Calculated properties

- the reaction Rh(C2H4)2(acac)* → Rh(C2H4)2* + acac* on Rh(111) precovered with 6.4 CH3 per nm², 1.57 nm² cell, acac: acetylacetonate: harmonic transition-state theory on rev-vdW-DF2 (remark: this method missed its lab check on clean surfaces' barriers; the barrier may be too high, as the path starts above the reactants' lowest state; the saddle is mainly another motion than the bond's breaking; may be too fast, as any rise to the separated fragments isn't counted) log10 of the forward rate constant in s⁻¹ at 200 °C -7.0, log10 of the forward rate constant in s⁻¹ at 300 °C -4.0, log10 of the forward rate constant in s⁻¹ at 400 °C -1.9, log10 of the reactive sticking probability at 300 °C, assuming no blocking by the layer -14.7
- elementary step MoCl$_5$(ads) + SiI$_3$(ads) → MoCl$_4$(ads) + SiClI$_3$(ads) on Si-terminated hexagonal MoSi$_2$(10-11): harmonic transition-state theory on optB88-vdW//rev-vdW-DF2 (remark: the same calculation in rev-vdW-DF2 missed its lab check on barriers; the surface itself rearranges; an adsorbate has partly split; the path may rise further; a much lower path may exist; only an estimate, as no saddle converged) base-10 logarithm of the per-site forward rate constant in s⁻¹ at 200 °C and unit coverages -3.3, base-10 logarithm of the per-site forward rate constant in s⁻¹ at 300 °C and unit coverages -0.4, base-10 logarithm of the per-site forward rate constant in s⁻¹ at 400 °C and unit coverages 1.5
- the reaction Ti(CH3NCH2)(N(CH3)2)Cl2* → Ti(N(CH3)2)Cl2* + CH3NCH2* on Si-terminated C49-TiSi2(021) (axes a < c < b): harmonic transition-state theory on RPBE//rev-vdW-DF2 log10 of the forward rate constant in s⁻¹ at 200 °C 8.2, log10 of the forward rate constant in s⁻¹ at 300 °C 9.1, log10 of the forward rate constant in s⁻¹ at 400 °C 9.7, log10 k$_b$ (s⁻¹ per site, unit coverages) at 300 °C 6.2
- reaction Al(N(CH3)2)(Cp)* → Al(N(CH3)2)* + (Cp)* on Al/Cu-terminated θ-CuAl2(101): harmonic transition-state theory on optB88-vdW//rev-vdW-DF2 (remark: the same calculation in rev-vdW-DF2 missed its lab check on barriers) log10 of the forward rate constant in s⁻¹ at 200 °C 7.4, log10 of the forward rate constant in s⁻¹ at 300 °C 8.3, log10 of the forward rate constant in s⁻¹ at 400 °C 8.9, log10 k$_b$ (s⁻¹ per site, unit coverages) at 300 °C 11.0
- the reaction CHCHCCHCH* → CHCHCCH* + CH* on Ir(100): harmonic transition-state theory on r2SCAN+rVV10//rev-vdW-DF2 (remark: the same calculation in rev-vdW-DF2 missed its lab check on barriers) log10 of the forward rate constant in s⁻¹ at 200 °C -1.4, log10 of the forward rate constant in s⁻¹ at 300 °C 1.2, log10 of the forward rate constant in s⁻¹ at 400 °C 2.9, log10 k$_b$ (s⁻¹ per site, unit coverages) at 300 °C -1.3
- reaction MoCp2Cl2* → MoCp2Cl* + Cl* on Mo(110) precovered with 6.8 Cl per nm², slab cell with a surface area of 1.75 nm²: harmonic transition-state theory on optB88-vdW//rev-vdW-DF2 (remark: the same calculation in rev-vdW-DF2 missed its lab check on clean surfaces' barriers; an adsorbed state may be short-lived; no saddle, as the path falls straight to the products; may be too fast, as any rise to the separated fragments isn't counted) log10 of the forward rate constant in s⁻¹ at 200 °C 10.1, log10 of the forward rate constant in s⁻¹ at 300 °C 10.5, log10 of the forward rate constant in s⁻¹ at 400 °C 10.8
- reaction Ru(cymene)(chd)* → Ru(chd)* + cymene* on Ru(10-15) precovered with 0.6 cymene per nm², 1.69 nm² cell, chd: 1,3-cyclohexadiene, cymene: p-cymene: harmonic transition-state theory on rev-vdW-DF2 (remark: this method missed its lab check on clean surfaces' barriers; an adsorbate's ring lies on the surface, and has nearly left its metal; it may split as it lands; the barrier may be far too high, as the path may not begin at the reactant's lowest pose; the search may have missed a lower arrangement of the layer; may be too fast, as any rise to the separated fragments isn't counted) log10 of the forward rate constant in s⁻¹ at 200 °C 4.4, log10 of the forward rate constant in s⁻¹ at 300 °C 5.8, log10 of the forward rate constant in s⁻¹ at 400 °C 6.8
- reaction Me-amd* → CH3NC(CH3)NCH2* + H* on Al-terminated NiAl(100), Me-amd: N,N'-dimethylacetamidinate: harmonic transition-state theory on rev-vdW-DF2 (remark: this method missed its lab check on barriers) log10 of the forward rate constant in s⁻¹ at 200 °C 6.8, log10 of the forward rate constant in s⁻¹ at 300 °C 7.8, log10 of the forward rate constant in s⁻¹ at 400 °C 8.5, log10 k$_b$ (s⁻¹ per site, unit coverages) at 300 °C 4.5
- the reaction Ru(cyclo[CH2CHCHCHCHCH])* → Ru* + cyclo[CH2CHCHCHCHCH]* on Al/Ru-terminated RuAl(110): harmonic transition-state theory on rev-vdW-DF2 (remark: this method missed its lab check on barriers; an adsorbate's ring lies on the surface, and has nearly left its metal; DFT didn't follow the whole path; further bonds break past the saddle) log10 of the forward rate constant in s⁻¹ at 200 °C 0.8, log10 of the forward rate constant in s⁻¹ at 300 °C 3.0, log10 of the forward rate constant in s⁻¹ at 400 °C 4.5
- reaction SiCH2CHCH2* → CH2CHCH2* + Si* on Ni/Si-terminated NiSi(010) (axes b < a < c): harmonic transition-state theory on RPBE//rev-vdW-DF2 (remark: the barrier may be too low, as DFT didn't follow the whole path) log10 of the forward rate constant in s⁻¹ at 200 °C 9.4, log10 of the forward rate constant in s⁻¹ at 300 °C 10.2, log10 of the forward rate constant in s⁻¹ at 400 °C 10.8, log10 k$_b$ (s⁻¹ per site, unit coverages) at 300 °C 9.3